Simulation summary

With r2SCAN meta-GGA, we obtain for the Ba8BiRh7F40(001) surface (P-1) (remark: may be polar) a surface energy of 0.65 J/m2.
Calculations on the La2Pt3GaSi4(021) surface (Ibam) with r2SCAN meta-GGA yield a surface energy of 1.32 J/m2.
With r2SCAN meta-GGA, we obtain for the (10-17) surface of Pd4Ag3 (R-3m) a surface energy of 1.26 J/m2.
Calculations on the (010) surface of CsYCdSe3 (Cmcm) with r2SCAN meta-GGA yield a surface energy of 0.22 J/m2.
Calculations on the (10-14) surface of MgZnO2 (R-3m) with r2SCAN+rVV10 yield a surface energy of 1.16 J/m2.
With r2SCAN meta-GGA, we obtain for the MnGa2(100) surface (P-1) a surface energy of 0.97 J/m2.
With r2SCAN meta-GGA, we obtain for the (100) facet of Ni2Si (dinickel silicide) (Pnma) (without spin polarization) a surface energy of 1.96 J/m2.
With r2SCAN+rVV10, we obtain for the (101) facet of AgInTe2 (silver indium telluride) (I-42d) a surface energy of 0.41 J/m2.
With r2SCAN+rVV10, we obtain for the SrPb3S4(100) surface (Cmmm) a surface energy of 0.43 J/m2.
With r2SCAN+rVV10, we obtain for the Y3GaC(110) surface (Pm-3m) a surface energy of 1.42 J/m2.
With r2SCAN+rVV10, we obtain for the (0001) surface of MgSn2As2 (R-3m) a surface energy of 0.37 J/m2.
With r2SCAN meta-GGA, we obtain for the (010) surface of Hf5C4N (Immm) a surface energy of 1.80 J/m2.
With r2SCAN+rVV10, we obtain for the (11-20) surface of BaGdO3 (R-3c) a surface energy of 0.79 J/m2.
Calculations on the (60-1) surface of V3W4Mo4 (C2/m) with r2SCAN meta-GGA yield a surface energy of 3.37 J/m2.
Calculations on the (001) surface of Y7ZnIn8Te16 (Cm) with r2SCAN meta-GGA yield a surface energy of 0.14 J/m2.
Calculations on the BaAu2Zn2(100) surface (P4/nmm) with r2SCAN+rVV10 yield a surface energy of 0.92 J/m2.
With r2SCAN meta-GGA, we obtain for the La3AlO6(221) surface (Cmc21) (remark: may be polar) a surface energy of 1.02 J/m2.
With r2SCAN meta-GGA, we obtain for the Hf2Cr2C3(31-1) surface (C2/m) a surface energy of 1.92 J/m2.
Calculations on the Ca2CoGe2O7(001) surface (P-421m) with r2SCAN meta-GGA yield a surface energy of 0.99 J/m2.
Calculations on the SrCu4Ag(010) surface (Cmmm) with r2SCAN meta-GGA yield a surface energy of 0.94 J/m2.
With r2SCAN meta-GGA, we obtain for the (101) surface of TaCo2Al5 (I4/mmm) (no spin) a surface energy of 2.33 J/m2.
With r2SCAN+rVV10, we obtain for the Al3BC3(0001) surface (P63/mmc) (remark: may be polar) a surface energy of 2.30 J/m2.
With r2SCAN meta-GGA, we obtain for the Ba2Ir3O8(111) surface (C2/m) a surface energy of 0.87 J/m2.
Calculations on the Pb18TiGeO22(112) surface (I4) with r2SCAN+rVV10 (remark: may be polar) yield a surface energy of 0.60 J/m2.
With r2SCAN meta-GGA, we obtain for the (121) surface of BeCdGe2As4 (I-4) a surface energy of 0.67 J/m2.
Calculations on the (110) surface of CuBC4N4 (P-43m) with r2SCAN meta-GGA yield a surface energy of 0.29 J/m2.
Calculations on the (041) surface of TaSe5 (Cmcm) with r2SCAN+D4 yield a surface energy of 0.07 J/m2.
With r2SCAN+rVV10, we obtain for the (111) surface of Sm3Au3Bi4 (I-43d) (remark: may be polar) a surface energy of 1.11 J/m2.
Calculations on the La3B2N4(110) surface (Immm) with r2SCAN+rVV10 yield a surface energy of 1.29 J/m2.
Calculations on the Ti6Ge5(001) surface (Ibam) with r2SCAN meta-GGA yield a surface energy of 1.69 J/m2.
Calculations on the Fe3Si2(01-12) surface (R-3m) with r2SCAN meta-GGA yield a surface energy of 1.89 J/m2.
Calculations on the tetragonal spinel copper chromite(110) surface with r2SCAN+rVV10 yield a surface energy of 1.73 J/m2.